GGA-PBEsol predicts that Bi$_{3}$Y$_{6}$TeSe$_{2}$ (C2/m, monoclinic) (remark: without LO-TO splitting) has a top optical phonon of 183 cm⁻¹.